{"compound": "Ta2N", "space_group": "P-3m1", "method": "PBEsol on rescaled r2SCAN geometries", "remark": "not checked against measurements", "bulk ballistic conductance per area at 300 K (along [0001]) [×10¹⁵ S/m²]": 0.911}
{"compound": "SiCl3 on Si-terminated NiSi2(111) with 3.5 preadsorbed CH3 per nm²", "system": "supercell area of 1.15 nm²", "method": "optB88-vdW//rev-vdW-DF2", "remark": "the same calculation in rev-vdW-DF2 missed its lab check on clean surfaces", "formation energy (against HCl(g), SiH4(g) and H2(g)) [eV]": -3.39, "change in adsorption energy from the clean surface (positive if weaker) [eV]": 0.09}